Simulation summary

CoAl in Pm-3m, V_Co–C complex, carbon with 1 Co and 4 Al in its coordination shell; DFT (r2SCAN) (remark: run without spin, though r2SCAN would give the crystal moments); shortest C-Co distance: 1.93 Å; shortest C-Al distance: 2.04 Å; distance of C from the nearest ideal Co site (a vacated one): 0.96 Å